1. rhombohedral AlCLaO in R3̄m: HSE calculated density 5.264 g cm⁻³, average nearest-neighbor distance ⟨dNN⟩ 2.088 angstrom, a 3.658 angstrom, c lattice constant 31.68 angstrom, ⟨d⟩ from the La site to its 6 NNs 2.553 angstrom
2. InSiCN in P3m1: r²SCAN calculated density 5.567 g cm⁻³, average nearest-neighbor distance ⟨dNN⟩ 1.895 angstrom, a 3.255 angstrom, c lattice constant 5.491 angstrom, ⟨d⟩ from the In site to its 4 NNs 2.142 angstrom